DFT results

zinc-blende InAs (F-43m), Ge on As's site, charge -1, no free-carrier scattering, 1e20 defects/cm³ by PBEsol (partly with r2SCAN force constants) + T-matrix and Boltzmann transport (remark: the same calculation in r2SCAN missed its lab check on dopants that give free carriers; the defect's scattering is probably a little low; the change in the bonds probably reaches beyond the atoms calculated; the host's gap nearly or wholly closes in this functional) -> κ_L reduction at 300 K 12 %, increase in thermal resistivity at 300 K 6.6 m K/kW
the reaction H2O* + Cl* → HCl* + OH* on Al-terminated γ-TiAl(110) by rev-vdW-DF2 (remark: this method missed its lab check; a lower minimum lies just before the saddle) -> activation barrier from reactants adsorbed at infinite separation 0.50 eV
Ga–Sc co-doped polar o-phase ZrO2 (Pca2_1) with Ga on 6.25% and Sc on 6.25% of cation sites, compensated by vacancies on 3.12% of O sites, zero stress, single Zr28Ga2Sc2O62 SQS, single domain, axis 1 ∥ long axis, axis 3 ∥ P (fluorite reference) by PBEsol (remark: not checked against measurements; the polar phase is strongly distorted) -> elastic constant C44 57 GPa, elastic constant C55 51 GPa, elastic constant C66 83 GPa
BuNH2 adsorbed on amorphous SiO2 with 4.1 Si-CH3 per nm², associative (non-dissociative) adsorption at 0.69 nm⁻² by r2SCAN+rVV10 (remark: not checked against measurements; one small patch, and a learned potential made the glass) -> ΔE_ads (negative means binding) -0.61 eV
ZnInGaO4 (R3m), Li on Zn's site, ordered model, charge -1 by PBEsol -> on-site IFC of Li (isotropic) 3.9 eV/Å²
a-InGaZnO (In:Ga:Zn = 10:1:1), O atom (neighbours In at 2.11 Å (which has 6 O), In at 2.12 Å (6 O), In at 2.14 Å (5 O), In at 2.32 Å (6 O); 3.54 Å from the defect) at an O vacancy (charge +2; the missing O was bonded to 3 In; nearest metals In at 1.9 Å, In at 2.2 Å, In at 2.6 Å, In at 3.5 Å and In at 3.7 Å) by r2SCAN with half a core hole (remark: such values missed their lab check; a learned potential made the glass; the structure isn't a minimum in HSE06; includes a lasting rearrangement of the glass) -> O K-edge XAS onset shift vs. the same atom in the defect-free structure 0.02 eV, shift of the intensity-weighted mean energy of the O K-edge absorption vs. the same atom with the defect absent -0.23 eV
solid Si8H8O12 (SMILES O1[SiH]2O[SiH]3O[SiH]4O[SiH]1O[SiH]1O[SiH](O2)O[SiH](O3)O[SiH](O4)O1), molecular crystal, space group R-3, Z = 1 in the primitive cell by rev-vdW-DF2 (remark: this method missed its lab check on differences between like compounds; this functional's sublimation energies depend on the pseudopotentials) -> electronic energy change on sublimation (no vibrational terms) 116.9 kJ/mol, Δ_subH at 298 K 111.5 kJ/mol, E_coh (relative to isolated molecules at the in-crystal geometry) 117.5 kJ/mol, conformational energy change from the in-crystal to the relaxed gas-phase geometry -0.6 kJ/mol
perovskite SrTiO3 with 1 Zn for Ti and 1 O vacancy in 4 formula units, lowest arrangement found, stress-free, space group Cm, pseudocubic axes a ≤ b ≤ c, single domain at 0 K and fixed strain by LDA (remark: the same calculation in r2SCAN+rVV10 missed its lab check; the cell is polar, so this may be a frozen ferroelectric's response; omits the quantum motion that keeps real SrTiO3 non-polar) -> large-signal permittivity along b over ±1 MV/cm 78.1, induced polarisation along the b axis at 1 MV/cm 6.82 μC cm⁻², ESD at 1 MV/cm along b 3.29 J/cm³